Q: What does DFT-LDA give for the neutral P vacancy (site 1 of 3) in In3P2As in Pmm2 (24-atom simulation cell) (remark: doubtful)?
A: The net spin magnetization integrated over the cell is 0.242 μB and the largest single-site spin moment (m_max) is 0.038 μB.

Task: estimate the mBEEF result for a Co atom occupying a Ru lattice site in RuLaCa2O6 in R-3 (substitution level 1/4) (remark: doubtful: the moment doesn't fit the electron count, so bands are partly filled on this k-mesh).
Answer: net spin magnetization integrated over the cell 10.47 μB and largest single-site spin moment (m_max) 2.046 μB

Q: What does DFT-LDA give for the neutral Si vacancy in titanium orthosilicate in F-43m (24-atom simulation cell)?
A: The net spin magnetization integrated over the cell is 4 μB and the largest single-site spin moment (m_max) is 0.521 μB.

Q: What does r²SCAN+rVV10 give for the neutral As vacancy in Ni4Zr3Sb2As2 in Fmm2 (33-atom simulation cell) (remark: doubtful)?
A: The net spin magnetization integrated over the cell is 0.926 μB.

Q: What does DFT (PBEsol) give for a Te atom occupying a Br lattice site (3-fold site) in CaLi2Br4 in C2/m (substitution level 1/20) (remark: doubtful: it relaxed to a cell whose proportions differ from the given one's by over 8%)?
A: The net spin magnetization integrated over the cell is 1 μB and the largest single-site spin moment (m_max) is 0.468 μB.

Q: What does DFT-LDA give for a Bi atom occupying a Te lattice site in GaInSTe in P-6m2 (substitution level 1/8) (remark: doubtful: the moment doesn't fit the electron count, so bands are partly filled on this k-mesh)?
A: The net spin magnetization integrated over the cell is 0.515 μB and the largest single-site spin moment (m_max) is 0.097 μB.

Task: estimate the DFT (PBEsol) result for the neutral K vacancy in MnKRbF6 in F-43m (36-atom simulation cell).
Answer: net spin magnetization integrated over the cell 11 μB and largest single-site spin moment (m_max) 2.279 μB

Task: estimate the DFT (PBEsol) result for a neutral Ti interstitial in Ba2TiSnO6 in Fm-3m (40-atom cell).
Answer: net spin magnetization integrated over the cell 1.983 μB and largest single-site spin moment (m_max) 0.648 μB

Q: What does DFT-LDA give for the neutral La vacancy (site 2 of 2) in La2GeMoO8 in I-4 (24-atom simulation cell)?
A: The net spin magnetization integrated over the cell is 3 μB and the largest single-site spin moment (m_max) is 0.375 μB.

Task: estimate the r²SCAN+rVV10 result for an As atom occupying a S lattice site in GaInSSe in C2/m (substitution level 1/6) (remark: doubtful).
Answer: net spin magnetization integrated over the cell 0.333 μB and largest single-site spin moment (m_max) 0.114 μB

Task: estimate the r2SCAN meta-GGA result for a neutral Li interstitial in MgHfTi2O7 in C2 (33-atom cell).
Answer: net spin magnetization integrated over the cell 1 μB and largest single-site spin moment (m_max) 0.320 μB

Task: estimate the r2SCAN meta-GGA result for a vanadium atom occupying a Hf lattice site in TiZr3Hf2N6 in C2/m (substitution level 1/6) (remark: doubtful).
Answer: net spin magnetization integrated over the cell 1.143 μB